DFT results

Task: estimate the GGA-PBEsol result for Hf2CoNi3Si4 in #21.
Answer: electronic DOS in a window of about ±0.2 eV centered on the Fermi energy 0.551 states/eV per atom, electron spin polarization in an energy window around E_F 3.86 % and highest spin magnetic moment among all atomic sites 0.475 Bohr magnetons

Task: estimate the GGA-PBEsol result for InBP2 in #115.
Answer: isotropic shear modulus μ (Hill approximation) 55.31 GPa, E_Hill 140.3 GPa, second-order elastic constant C11 176.9 GPa, second-order elastic constant C12 39.54 GPa, second-order elastic constant C13 70.43 GPa and second-order elastic constant C33 201.6 GPa

Task: estimate the MACE-MPA-0 (machine-learned potential) result for Sr2TiNbO6 in #123.
Answer: lowest q = 0 optical phonon frequency ν_opt (minus sign if imaginary) -71.26 cm^-1

Task: estimate the MS2 result for rock salt potassium fluoride (at 4 GPa) (remark: doubtful).
Answer: harmonic mean of the directional hole effective masses 2.620 m0

Task: estimate the GGA-PBE result for SnCO4 in #82.
Answer: lowest q = 0 optical phonon frequency ν_opt (minus sign if imaginary) 148.3 cm^-1, mean electronic dielectric constant ε_∞ 3.448, static refractive index n(0) averaged over directions 1.857 and refractive index difference n_e − n_o 0.012

Task: estimate the PET-MAD-S 1.6 (machine-learned potential) result for ordered CsPbCl1.5Br1.5 in #99 (at 2 GPa).
Answer: V/N 36.4 A^3/atom

Task: estimate the GGA-PBE result for Mg3Tm3Cr8 in #71.
Answer: unit cell dimension a 3.907 Å, b-axis lattice constant 9.754 Å and c lattice constant 13.64 Å

Q: What does r²SCAN give for a freestanding sheet of NbS2 (niobium(IV) sulfide)?
A: The electronic DOS in a window of about ±0.2 eV centered on the Fermi energy is 0.633 states/eV per atom.